First-principles data

Task: estimate the r2SCAN+U result for Gd2MoO6 (space group C2/c) (gap: HSE06, wavelength: 589, thickness: 500).
Answer: calculated Kane energy parameter of the lowest vertical band-to-band transition 0.00 eV

Q: What does HSE06 give for AlNbO₄ (space group Pbcn, #60)?
A: The calculated band gap E_g is 4.25 eV.

Task: estimate the r2SCAN result for the (011̄2) facet of W₇Mo (space group R3̄m, #166).
Answer: γ_surf 3.46 J/m²

Task: estimate the r2SCAN result for the (10-12) surface of AlTi3N2 (space group P63/mmc).
Answer: electron work function 3.47 eV

Task: estimate the r2SCAN result for the (031) facet of W₂Mo₃Si₃ (space group Ibam, #72).
Answer: electron work function 4.47 eV

Q: What does r2SCANh give for Sn₇SiO₁₆ (space group R3̄, #148)?
A: The atomic volume is 10.4 Å3/atom.

Task: estimate the r2SCAN+rVV10 result for Mg2In2S5 (space group P-3m1).
Answer: formation enthalpy -1.16 eV/atom

Task: estimate the r2SCAN result for Ga₈GeSi₇O₂₈ (space group P1, #1).
Answer: bulk modulus B 128 GPa

Q: What does r2SCAN give for antiperovskite Co₃CuN?
A: The formation enthalpy is 0.05 eV/atom.

Task: estimate the r2SCAN+rVV10 result for the (010) surface of Nd3S2I5 (space group Pnma).
Answer: γ_surf 0.17 J/m²

Task: estimate the r2SCAN result for CuNi2O4 (space group P-1).
Answer: mass of O₂ liberated in step 1 per unit mass of starting material 2.3 %

Q: What does r2SCAN+U give for CaMo₂O₄ (space group Pnma, #62)?
A: The magnetic moment per atom is 0.00 μB per atom.

Q: What does r2SCAN+rVV10 give for the (010) facet of SrGa₂Te₂Se₂ (space group Cccm, #66)?
A: The γ_surf is 0.41 J/m².

Task: estimate the r2SCAN result for the (131) facet of FeCo₅ (space group Cmmm, #65).
Answer: γ_surf 2.47 J/m²

Q: What does r2SCAN give for Cu₂MgSiTe₂S₂ (space group C2, #5)?
A: The bulk modulus B is 64 GPa.

Q: What does HSE06 give for Ba(BrO₃)₂ (space group Fdd2, #43)?
A: The calculated smallest direct band-gap energy E_g,dir is 6.49 eV, the calculated band gap with SOC is 6.37 eV, the volumetric mass density is 3.92 g/cm3 and the energy above the lowest-energy combination of other phases is 194 meV atom⁻¹.